Compound & Space group & Theory & Volume [A^3/atom] \\
\hline
RbKZn2As2 & P-3m1 & GGA-PBEsol & 26.8 \\
Ca2GeP2 & Cmc21 & mBEEF & 22.9 \\